First-principles data

Task: estimate the GGA-PBEsol result for La₂Au₆Al (space group P-3m1, no. 164) (uniaxial ε_[0001] = +1.6%, ε⊥ = 0) (remark: doubtful).
Answer: energy relative to the unstrained cell 2.543 meV/atom

Q: What does r²SCAN give for Ti₂MoSi₂ (space group P4/mbm, no. 127)?
A: The energy of formation is -0.76 eV per atom.

Task: estimate the GGA-PBEsol result for Ca2GeSe4 (space group Cmmm) (remark: without LO-TO splitting).
Answer: top optical phonon 242 cm⁻¹

Q: What does r²SCAN give for Mg₂Y₃Al (space group P-3m1, no. 164)?
A: The elastic constant C33 is 125.6 GPa, the elastic constant C44 is 30.02 GPa, the Poisson's ratio (Hill average) is 0.226, the longitudinal speed of sound in a polycrystal is 5.191 km/s, the transverse speed of sound in a polycrystal is 3.089 km/s and the elastic Debye temperature is 343.9 K.

Task: estimate the PBE0 result for Cs₂YBiS₄ (space group P2/m, no. 10).
Answer: theoretical smallest direct gap 3.679 eV

Q: What does r²SCAN give for Cd4STe3 (space group P3m1)?
A: The theoretical band gap is 0.70 eV.

Q: What does SevenNet-l3i5 (machine-learned potential) give for Cd₃BN₃ (space group P4/mmm, no. 123) (remark: without LO-TO splitting)?
A: The top optical phonon is 1592 cm⁻¹.

Task: estimate the HSE12 result for Co2NiIn2 (space group R3m).
Answer: density of states within about 0.2 eV of the Fermi level 0.191 states/eV per atom, spin polarisation near the Fermi level -12.35 % and largest spin moment on one atom 1.992 μB

Q: What does HSEsol give for MgGa₂Te₄ (space group P-42m, no. 111)?
A: The theoretical smallest direct gap is 1.345 eV and the median energy of the optical transitions is 4.904 eV.

Task: estimate the MACE-MPA-0 (machine-learned potential) result for Pt4Cu3Al (space group I4/mmm) (-2% biaxial strain in the (001) plane).
Answer: energy relative to the unstrained cell 5.524 meV/atom and mean in-plane stress, positive in tension -3.355 GPa

Task: estimate the SevenNet-0 (machine-learned potential) result for full-Heusler MnCo₂Ge (+2% biaxial strain parallel to (111)).
Answer: energy relative to the unstrained cell 6.003 meV/atom and mean in-plane stress, positive in tension 4.199 GPa

Task: estimate the r²SCAN result for ordered Mg₀.₅Zn₀.₅CuO₂ (space group Pmm2, no. 25) (Pmm2 atomic arrangement with 67% mixed pairs).
Answer: lattice constant a 3.759 Å, lattice constant b 4.066 Å, lattice constant c 5.630 Å, density 5.419 g/cm³ and mean distance to the nearest neighbour 1.991 Å